AcSCl in F-43m, Se substituting for Cl, 1 in 16 by HSE06+SOC → calculated widest gap near the Fermi level 3.425 eV, net spin moment of the cell 0.996 μB, largest spin moment on one atom 0.319 μB, largest orbital moment on one atom, in size 0.281 μB
Mn16SiGe in C2/m by GGA-PBEsol → bulk modulus 281 GPa
Al2Ge2O7 in Fd-3m by TM → electron effective mass 0.27 m_e
SrZnGa in P63/mmc, (11-20) surface, 4.5 Å film by HSE (remark: doubtful: it includes the strain energy of another functional's geometry) → surface energy 0.79 J/m2